{"formula": "NaHg2GaS4", "sg": "I-42m", "case": "+2.25% biaxial strain in the (001) plane", "xc": "MACE-MPA-0+D3(BJ) (machine-learned potential)", "remark": "doubtful: it relaxed to a cell whose proportions differ from the given one's by over 8%", "mean atomic volume [Å^3/atom]": 24.1}
{"formula": "Zn3InFeO6", "sg": "R3m", "xc": "DFT-PBEsol", "mean atomic volume [Å^3/atom]": 11.5}
{"formula": "C15 ScNi2", "xc": "DFT-r2SCAN", "cell parameter a [Å]": 6.848, "mass density [g/cc]": 6.715, "mean distance to the closest neighbouring atom [Å]": 2.560, "minimum first-shell distance around Sc [Å]": 2.839, "largest Sc–ligand distance in the first coordination shell [Å]": 2.965, "expt.": "a = 6.926 Å (C15 Cu2Mg type)"}
{"formula": "Al5 H9", "sg": "I4mm", "xc": "DD-RSH-CAM", "calculated E_gap [eV]": 3.82}